r²SCAN+rVV10 predicts that CoNiCl$_{6}$ in No. 162 has a volume of 21.2 Å³/atom.